First-principles data

DFT (r2SCAN) gives fcc Cu Σ9 (221)[1-10] symmetrical tilt grain boundary with Co impurity (X_Cu substitutional at the GB, distance to GB plane 2.2 Å, one X atom per 0.77 nm²) (remark: this method missed its lab check) a segregation energy ΔE_seg from a bulk Cu substitutional site (negative if bound) of 0.06 eV.